DFT results

formula, case, method, remark, result
the reaction MoO2Br2* → MoOBr2* + O* on Mo(110) precovered with 5.3 H per nm², 1.12 nm² cell, rev-vdW-DF2, "the barrier may be too high, as the path starts above the reactants' lowest state", "Mo–O distance in the transition state, breaking bond 2.32 Å; magnitude of the imaginary vibrational wavenumber at the saddle point, slab kept rigid 62 cm-1; net charge on the adsorbate at the saddle point (Bader partitioning) -2.12 e; ZPE(TS) − ZPE(reactant state) -0.02 eV"
dissociation of adsorbed MoO2(NH) into adsorbed MoO(NH) and O on Mo/N-terminated β-Mo2N(001), -, rev-vdW-DF2, the saddle has no imaginary mode on a rigid slab, "Mo–O distance in the transition state, breaking bond 3.27 Å; net charge on the adsorbate at the saddle point (Bader partitioning) -1.67 e; ZPE(TS) − ZPE(reactant state) -0.02 eV"
decomposition of adsorbed MoOCl4 to adsorbed MoCl4 and adsorbed O on silicon-terminated tetragonal MoSi2(112) with 12.1 preadsorbed oxygen atoms per square nanometer, 1.24 nm² cell, rev-vdW-DF2, "the layer has a lower arrangement that the search missed; the barrier may be too high, as the path starts above the reactants' lowest state; the surface itself rearranges; may include a further rebuilding of the surface", "Mo–O distance in the transition state, breaking bond 4.58 Å; magnitude of the imaginary vibrational wavenumber at the saddle point, slab kept rigid 188 cm-1; net charge on the adsorbate at the saddle point (Bader partitioning) -1.33 e; ZPE(TS) − ZPE(reactant state) -0.03 eV"